crystal, space group, functional, result
Cl4 H2 Sc1 Y1, "P-6m2, #187", r2SCAN+rVV10, mean Bader basin volume (Y) 12.7 Å³; mean Bader basin volume (Sc) 9.8 Å³; mean Bader basin volume (H) 6.6 Å³; mean Bader basin volume (Cl) 27.4 Å³
Ba2 Ca1 Pt2, "P4/mbm, #127", DFT (r2SCAN), mean Bader basin volume (Ba) 27.3 Å³; mean Bader basin volume (Ca) 23.5 Å³; mean Bader basin volume (Pt) 37.4 Å³